When substitutional Nb in silicon-I (q = -1, 2 unpaired spins) is calculated with r²SCAN, the distance from Nb to Si (the 4 nearest Si) is 2.50 Å and the stretching force constant between Nb and Si (the 4 nearest Si) is 9.1 eV/Å². When the reaction Hf(NEtMe)4 → Hf(NEtMe)3* + NEtMe* (Hf(NEtMe)4 = tetrakis(ethylmethylamido)hafnium) at a full inhibitor layer of 3-hexyne (bound by hexyne → C6H9* + ½ H2; 2.7 per nm²) on pristine Cu(111) (supercell area of 1.48 nm²) is calculated with r2SCAN+rVV10 (remark: not checked against measurements; an unconfirmed saddle), the transition-state energy (relative to the separated reactants) is 2.04 eV, the activation barrier (from the adsorbed state) is 2.85 eV and the shift of the transition-state energy by the inhibitor (inhibited less uninhibited surface, each at its best site) is 3.56 eV. When O-vacancy defect near the interface between SiO$_{2}$ and Si(110) (d = 0.2 Å from interface 1 into a-SiO$_{2}$, local coordination 2 × Si) is calculated with HSE (remark: one site in one model), the net spin moment (charge state +1) is 1 μB, the shortest distance across the vacancy, Si-Si (charge state +1) is 4.47 Å and the largest Hirshfeld spin of one atom, on Si (charge state +1) is 0.57 μB. When C on Be's site in wurtzite BeO (space group P63mc) is calculated with DD-RSH-CAM (remark: a charge may not be stable), the emission width at 300 K (hole capture at charge +1) is 1.21 eV. When the gas-phase electron-impact dissociative ionization e + GeF(OH)$_{3}$ → GeF(OH)$_{2}$⁺ + OH + 2e is calculated with PBE0-D3(BJ)//ωB97X-D3(BJ) (remark: not checked against measurements), the thermochemical threshold energy at 0 K is 12.71 eV. We ran ωB97M-V//ωB97X-D3(BJ) on the gas-phase dissociation MoO2Cl2(OMe2)⁻ (in loosely held pieces) → MoO2Cl2⁻ + Me2O (remark: not checked against measurements) and found that its dissociation energy at 0 K is 0.25 eV. When an O atom (bonded to 1 Ga and 2 Zn; 3.71 Å from the defect) at an O vacancy holding two H (charge +2; as one H on metal and a hydroxyl; the missing O was bonded to 4 Zn; nearest metals Zn at 2.1 Å, Zn at 2.2 Å, Zn at 2.3 Å, Zn at 2.8 Å and Zn at 3.7 Å) in amorphous Ga-Zn-O with Ga:Zn = 1:5 is calculated with r²SCAN (remark: not checked against measurements; a learned potential made the glass; without the cell's charged background, about 0.2 eV higher per unit of positive charge; with the core hole its sign may differ), the initial-state O 1s binding-energy shift (relative to its element's mean in the defect-free film) is 0.13 eV and the initial-state O 1s binding-energy shift (relative to the same atom without the defect) is 0.13 eV. When COOH* on Pt(111) is calculated with rev-vdW-DF2, the shortest bond from adsorbate O to surface Pt is 2.24 Å, the shortest bond from adsorbate C to surface Pt is 1.97 Å, the longest O-C bond length within the adsorbate is 1.33 Å and the O-H bond length within the adsorbate is 0.98 Å. We ran RPBE on the homoepitaxial Al adatom on fcc Al(311) (bulk-terminated surface) (remark: the same calculation in r2SCAN missed its lab check; a lower path may exist; no saddle was resolved above the path's highest minimum; the saddle point is unconfirmed) and found that its migration barrier (across [0-11]) is 0.68 eV and its activation energy of diffusion, formation plus migration (across [0-11]) is 0.87 eV. We ran r2SCAN on HSE06 geometries on a defect pair of an O-site vacancy and an Al-site vacancy in theta-aluminum oxide (space group #12) (charge -2, spin 1/2, on the Al site with 4 O at a mean 1.77 Å and the O site with 3 Al at a mean 1.83 Å, about Cs symmetry, nucleus: Al with 6 O at 1.81 to 2.08 Å, part of the defect, 7.49 Å from the atom with the most spin) (remark: the isotropic part lacks core polarization) and found that its isotropic ²⁷Al hyperfine coupling a is 0.44 MHz and its axial ²⁷Al hyperfine coupling b (A∥ = a + 2b) is 0.05 MHz. We ran transition-state theory on RPBE//r2SCAN+rVV10 on the ligand transfer F* + SiHCl(CH3)2 → Cl* + SiHF(CH3)2, which hands Cl to a top Zn atom (originally bonded to 4 F and 1 O) on fluorinated wurtzite ZnO(10-10), with 11.9 F per nm² (1.34 nm² cell) (remark: r2SCAN+rVV10 missed its lab check on barriers; a lower path may exist; the surface is metastable, as it has a lower form) and found that its log10 of the rate of crossing the barrier in s⁻¹ (from the gas at 1 Torr, per free site, 150 °C) is -13.2, its log10 of the rate of crossing the barrier in s⁻¹ (from the gas at 1 Torr, per free site, 250 °C) is -10.5 and its log10 of the rate of crossing the barrier in s⁻¹ (from the gas at 1 Torr, per free site, 350 °C) is -8.7. We ran PBE0-D3(BJ)/SMD//B3LYP-D4 with 12 explicit outer waters on the aqueous equilibrium [B(OH)4]⁻ + H2O2 ⇌ [B(HO2)(OH)3]⁻ + H2O (ligand, in any protonation state: peroxide) (remark: not checked against measurements, and ωB97M-V/SMD's mean absolute error on binding constants is 1.8 log units) and found that its log10 of the equilibrium constant at 25 °C is 0.4. We ran ωB97M-V//ωB97X-D3(BJ) on the gas-phase electron-impact dissociative ionization e + InCl(NH$_{2}$) → In(NH$_{2}$)⁺ + Cl + 2e (remark: not checked against measurements) and found that its thermochemical threshold energy at 0 K is 10.18 eV. We ran HSE06 ΔSCF on r2SCAN geometries on a Zn atom (neighbours O at 1.96, 1.97, 1.97 and 2.00 Å; nearest metal Ga at 2.76 Å) in amorphous InGaZnO4 of low density (5.24 g/cm³) (defect-free, quenched sample 2) (remark: not checked against measurements; a learned potential made the glass) and found that its core-level Zn 2p binding-energy shift (relative to its element's mean in the defect-free film) is 0.13 eV. We ran r2SCAN+rVV10 on the reaction O-H* + HfCp(NMe2)3 → O-Hf(C5H5)(NMe2)2* + HNMe2 (HfCp(NMe2)3 = (cyclopentadienyl)tris(dimethylamido)hafnium) at a full inhibitor layer of bis(dimethylamino)dimethylsilane (bound by SiMe2(NMe2)2 + H* → SiC4H12N* + C2H7N; 1.7 per nm²), less one molecule per cell, on a-HfO$_{2}$ (6.7 OH/nm²) (supercell area of 1.19 nm²) (remark: not checked against measurements; one patch of a glass that a learned potential made) and found that its reaction energy (from the separated reactants to the adsorbed products) is -1.51 eV and its reaction energy (from the separated reactants to the separated products) is -1.15 eV. When one Hf atom on free-standing monolayer 1H-MoS2 with a vacancy of one Mo and all its six S neighbours (where it lands) is calculated with r2SCAN+rVV10 (remark: this method missed its lab check), the distance from the sheet's mid-plane is 0.87 Å. When a Fe dopant on a B site in hexagonal boron nitride is calculated with DD-RSH-CAM, the distance from the Fe atom to its nearest neighbour, N (charge +1) is 1.82 Å, the displacement of the Fe atom from the lattice site (charge +1) is 1.06 Å, the distance from the Fe atom to its nearest neighbour, N (charge 0) is 1.83 Å, the displacement of the Fe atom from the lattice site (charge 0) is 1.02 Å, the distance from the Fe atom to its nearest neighbour, N (charge -1) is 1.89 Å and the displacement of the Fe atom from the lattice site (charge -1) is 1.15 Å. When S on O's site in β-Ga2O3 (space group C2/m) (on the 4i site with 3 Ga neighbours at a mean 1.91 Å) is calculated with HSE, the distance from the S atom to its nearest neighbour, O (charge +6) is 1.54 Å, the displacement of the S atom from the lattice site (charge +6) is 1.71 Å, the distance from the S atom to its nearest neighbour, O (charge +2) is 1.67 Å, the displacement of the S atom from the lattice site (charge +2) is 0.71 Å, the distance from the S atom to its nearest neighbour, Ga (charge 0) is 2.20 Å and the displacement of the S atom from the lattice site (charge 0) is 0.45 Å. When a defect pair of a N dopant on an O site and a C dopant on an O site in alpha-quartz silica (space group #154) (q = 0, S = 1/2, approximately C1 symmetry) is calculated with r2SCAN on HSE06 geometries, the net spin on all the C atoms is 0.67 electrons, the net spin on all the N atoms is 0.17 electrons, the net spin on all the O atoms is 0.10 electrons and the net spin on all the Si atoms is 0.07 electrons. When a B dopant on an Al site in B3 aluminum phosphide (charge state 0, 1×10²⁰ defects per cm³) is calculated with r2SCAN + T-matrix and Boltzmann transport (remark: this method missed its lab check), the reduction of the lattice thermal conductivity at 300 K is 34 % and the added thermal resistivity at 300 K is 4.8 m K/kW. When an isolated pair of neutral Fe and La atoms (lowest electronic state found, relative to the separate atoms) is calculated with scalar-relativistic MP2 (remark: not checked against measurements; less sure, as one determinant describes the pair poorly; far from CCSD(T), as second order isn't enough), the interaction energy (1.5 Å apart) is 2.325 eV, the interaction energy (1.6 Å apart) is -2.702 eV and the interaction energy (1.8 Å apart) is -2.269 eV. When the gas-phase dissociative electron attachment e⁻ + PH(NMe2) → P(NMe2) + H⁻ is calculated with r2SCAN-D4//ωB97X-D3(BJ) (remark: not checked against measurements), the thermochemical threshold energy at 0 K is 2.50 eV. When interstitial O in the Rh(111) subsurface (areal oxygen concentration 1.8 nm⁻², lowest-energy configuration with the atom in the first 2.15 Å below the surface) is calculated with r2SCAN+rVV10 on rescaled rev-vdW-DF2 geometries (remark: the same calculation in rev-vdW-DF2 missed its lab check on pure metals; the slab may have a lower magnetic state), the absorption energy (O taken from gaseous H2O minus H2, negative if exothermic) is 2.98 eV and the energy relative to O on the surface is 2.85 eV. We ran r²SCAN on Cu diffusion along the [1$\bar{2}$10] symmetric tilt boundary with a (10$\bar{1}$2) boundary plane in hcp Ru (remark: this method missed its lab check) and found that its segregation energy from its most stable site in bulk Ru (negative if bound) is -0.57 eV.